First-principles data

## scandium cobalt germanide (Sc3Co2Ge3) (Cmcm, No. 63)
r2SCAN meta-GGA results
unscreened Drude plasma frequency ħω_p: 1.89 eV
smallest principal Drude plasma energy ħω_p: 1.07 eV
energy of the lowest plasmon mode: 16.97 eV
solar absorptance α_s (opaque): 49 %
T_vis of a 10 nm film: 30 %
energy width ΔE of the hyperbolic window: 0.00 eV

## MgCrIr2 (P4/mmm)
r2SCAN meta-GGA results
heat of formation: -0.3 eV atom⁻¹